First-principles data

In2GaN2As (space group P3m1), +4.5% shear strain between [1-100] and [11-20] | DFT (r2SCAN) | lowest optical-branch frequency at the BZ center (negative for an imaginary mode): 58.31 cm⁻¹